Computed values

r2SCAN+rVV10 with HSE06 band edges gives ThO₂(110)/AlF₃(101̄4) a band offset VBM(ThO₂) − VBM(AlF₃) of 5.17 eV and a band offset CBM(ThO₂) − CBM(AlF₃) of 0.457 eV. r2SCAN gives Ba₃La₄O₉ (R3, no. 146) a magnetization M of 0.00 μB/atom.